Cu4Ca2GeAs3 (#21), Pb_As center (4-fold site), 1/9 substitution | LDA (remark: doubtful: it includes the strain energy of another functional's geometry) | substitution energy E_sub 0.96 eV
Ni2IrHf5 (#69), Ir_Ni⁰ center, 32-atom supercell, referenced to the pure elements | r²SCAN | formation energy E_f -1.09 eV
LuY3Si4 (#8) | PBEsol | bulk modulus K 98 GPa
L12 Fe3Pt (Pm-3m), Zn substituting for Pt, 11.1% Zn | r²SCAN | electronic DOS in a window of about ±0.4 eV centered on the Fermi energy 0.775 states/eV per atom | spin polarization P close to the Fermi level -70.59 % | net spin magnetisation per cell 83.47 Bohr magnetons | maximum local spin moment 3.135 Bohr magnetons